Simulation summary

NO/Mo(110) by r²SCAN+rVV10//rev-vdW-DF2 (remark: the same calculation in rev-vdW-DF2 missed its lab check on binding energies) → Gibbs free energy change on adsorption (harmonic) at 200 °C and 10 Pa -2.73 eV, Gibbs free energy change on adsorption (harmonic) at 300 °C and 10 Pa -2.48 eV, Gibbs free energy change on adsorption (harmonic) at 400 °C and 10 Pa -2.23 eV
InGaZnO4 (amorphous), O atom (bonded to 2 In, 1 Ga and 1 Zn; 3.92 Å from the defect) at interstitial H (charge +1; as a hydroxyl; nearest metals In at 2.4 Å, Zn at 2.5 Å, Zn at 2.6 Å, In at 2.6 Å and Ga at 2.7 Å) by r2SCAN meta-GGA (remark: not checked against measurements; a learned potential made the glass; without the cell's charged background, about 0.2 eV higher per unit of positive charge; with the core hole its sign may differ) → initial-state chemical shift of the O 1s binding energy from its mean in the defect-free film 0.34 eV, O 1s binding energy shift in the initial-state approximation, relative to the same atom without the defect 0.11 eV
pristine tungsten (100) surface, one impact of a neutral 25 eV He atom, incident along the normal, on a line that passes 0.19 Å from W 1.5 Å below the top and 0.21 Å from W 4.7 Å below the top, slab at 0 K, depths below the host's highest atom, negative above it by r²SCAN molecular dynamics (remark: one trajectory, not a mean) → ΔPE at 66 fs 1.47 eV
Sc5Ge3 [P63/mcm, No. 193], cell and coordinates from the r²SCAN meta-GGA by DFT (PBEsol) → ρλ along the a axis at constant λ 38.0 ×10⁻¹⁶ Ω m², c-axis ρ₀λ figure of merit in the constant-mean-free-path approximation 28.8 ×10⁻¹⁶ Ω m², constant-mean-free-path ρλ (harmonic mean over the three principal axes) 34.4 ×10⁻¹⁶ Ω m²
O vacancy with added H near the interface of SiO2 on the polar faces of GaN, 0.7 Å into amorphous SiO2 from interface 1 (Ga face, (0001), of GaN) by r2SCAN meta-GGA (remark: one site in one model; not checked against measurements) → binding energy (positive if bound) relative to interstitial H 3.9 Å into the amorphous SiO2 (Fermi level at mid-gap of GaN) 0.08 eV
a-MoO3 surface (4.1 OH nm⁻²) representing the native oxide of molybdenum, reaction O-H* + MoOCl4 → O-MoCl4(OH)*, 1.46 nm² surface unit cell by ωB97M-V//r²SCAN+rVV10 (remark: r2SCAN+rVV10 missed its lab check on barriers; from a constrained structure, not a true saddle; one patch of a glass that a learned potential made) → transition-state energy relative to the adsorbed state 1.63 eV, saddle-point energy relative to the isolated reactants 0.76 eV
gas-phase EI fragmentation pathway SnH2F2 + e⁻ → SnHF2 + H⁺ + 2e⁻ by CCSD(T)//ωB97X-D3(BJ) (remark: not checked against measurements) → 0 K thermochemical threshold energy 16.74 eV
post-reactive complex for InF3 + AlI3 → InF2I + AlFI2 (ligand exchange, gas phase), singlet state by r²SCAN-D4//ωB97X-D3(BJ) (remark: not checked against measurements) → ΔH_298 with respect to the isolated reactants -350.0 kJ/mol
ZB gallium arsenide, As-site O, q = -1, O relaxed off-site, no electron–phonon scattering, defect density 1e20 cm⁻³ by PBEsol (partly with r²SCAN force constants) + T-matrix and Boltzmann transport (remark: the same calculation in r2SCAN missed its lab check on dopants that give free carriers; the defect's scattering is probably a little low; from a small supercell, whose images affect the defect strongly; rough, as an atom is too loosely held to be harmonic) → phonon heat conductivity at a temperature of 200 K 13.6 W m-1 K-1, phonon heat conductivity at a temperature of 400 K 9.93 W m-1 K-1, phonon heat conductivity at a temperature of 600 K 7.72 W m-1 K-1
amorphous SiO2 surface with an OH density of 4.1 nm⁻², bis(ethylcyclopentadienyl)ruthenium adsorbed on a full inhibitor layer of pivalic acid (bound by tBuCOOH + OH* → C5H9O2* + H2O; 2.8 per nm²), 1.45 nm² surface unit cell by ωB97M-V//r²SCAN+rVV10 (remark: not checked against measurements; one patch of a glass that a learned potential made; the slab has a lower form) → molecular adsorption energy (negative if bound) -0.81 eV
S-substituted InAs (F-43m, 3.12% S occupancy on the As site, 5.6×10²⁰ cm⁻³), periodically repeated neutral impurity, at the pure host's r2SCAN+rVV10 lattice constants, SOC not included by TASK on r²SCAN geometries (remark: the same calculation in HSE06 missed its lab check) → calculated ΔEg (undoped host, same electron density, jellium background) -0.019 eV
reaction Al(CH3CH(CH2)CH3)2(N(CH3)2)* → Al(CH3CH(CH2)CH3)(N(CH3)2)* + CH3CH(CH2)CH3* on Al-terminated Al3Ti(110) by harmonic transition-state theory on optB88-vdW//rev-vdW-DF2 (remark: the same calculation in rev-vdW-DF2 missed its lab check on barriers) → log10 k_fwd (s⁻¹) at 200 °C 11.0, log10 k_fwd (s⁻¹) at 300 °C 11.2, log10 k_fwd (s⁻¹) at 400 °C 11.4, base-10 logarithm of the per-site reverse rate constant in s⁻¹ at 300 °C and unit coverages 8.0, log₁₀ of the surface reaction probability per collision from the gas phase at 300 °C 0.0